interstitial H near the interface of nitrided SiO2 on 4H-SiC(11-20) (1.5 Å into the 4H-SiC from interface 2, bonded to 1 N at charge +1, bonded to 2 Si at charge -1) was studied in HISS (remark: one site in one model; a metastable level in HSE06; its depth differs with its charge; the same calculation in HSE06 missed its lab check), where its 0/-1 CTL referenced to the 4H-SiC VBM equals 2.53 eV.